Simulation summary

* Ag2GeSTe2 in Cmc21: r²SCAN+rVV10 mass density 5.80 g/cm3, ΔE vs. competing phases 57 meV/atom, cohesion energy 3.16 eV per atom
* Ruddlesden–Popper Sr3V2O7 in I4/mmm: r²SCAN+U (remark: the crystal is unstable) exothermicity of the reaction with ice 1.72 eV per molecule
* NbRbSe3 in Cmc21: r²SCAN+rVV10 current spin polarization P (majority minus minority) 0.00 %, root-mean-square Fermi speed ⟨v_F²⟩^(1/2) 1.81 10⁵ m/s, lowest intraband plasma frequency over all polarization directions 0.39 eV, resistivity scaling figure of merit ρ0 × λ 439.7 10⁻¹⁶ Ω m², minimum ρλ over the transport axes 287.7 10⁻¹⁶ Ω m², ρλ along the worst axis 607.1 10⁻¹⁶ Ω m²
* hexagonal close-packed Mg: r²SCAN B0 40 GPa; vs measured: bulk modulus = 36 GPa (hcp)